crystal	system	theory	remark	energy released per atom when isolated adatoms aggregate into the cluster (positive if exothermic) [eV]	energy required to detach a single atom from the cluster onto the bare surface as an isolated adatom [eV]	per-atom energy with the bulk metal as zero [eV]	E<sub>b</sub> = (E<sub>slab</sub> + n E<sub>atom</sub> − E<sub>cluster</sub>/slab)/n [eV]
Zn_2 on clean monoclinic HfO<sub>2</sub>(-111)	lowest-energy isomer identified, without surface reaction	DFT-PBEsol	the same calculation in r2SCAN+rVV10 missed its lab check	0.10	0.19	1.11	0.47